| Formula | System | Theory | Remark | ¹⁷O quadrupole coupling C_Q (eQV_zz/h) [MHz] |
|---|---|---|---|---|
| InGaZnO4 (amorphous, low density, 5.53 g/cm³) | O atom (bonded to 1 In, 1 Ga and 1 Zn; 3.16 Å from the defect) at an O vacancy (charge +2; the missing O was bonded to 1 In, 2 Ga and 1 Zn; nearest metals Ga at 2.1 Å, Ga at 2.2 Å, In at 2.5 Å, Zn at 2.8 Å and Ga at 3.7 Å) | LAK on r2SCAN geometries | such values missed their lab check; a learned potential made the glass | 5.03 |